DFT results

[r2SCAN + Landauer transport] H at the Σ3 (111)[11̄0] symmetric tilt grain boundary in bcc Mo, solute in interstitial positions, 1.45 per nm² of boundary area (remark: this method missed its lab check on pure metals' clean boundaries; may not be converged): excess specific resistance relative to the clean boundary = 0.056 fΩ m², resistance-area product = 0.840 fΩ m², average reflection probability R = 50.4 %, area-normalized Landauer conductance = 0.6001 ×10¹⁵ S/m²
[LAK + Landauer transport] Cl solute at the Σ13(320)[001] symmetric tilt grain boundary of fcc Cu, substitutional (Cu replaced), solute loading 4.34 atoms per nm² (remark: the same calculation in r2SCAN missed its lab check on pure metals' clean boundaries; the solute changed the boundary's structure; may not be converged): excess specific resistance relative to the clean boundary = 0.844 fΩ m², resistance-area product = 0.965 fΩ m², average reflection probability R = 52.9 %, area-normalized Landauer conductance = 0.5481 ×10¹⁵ S/m²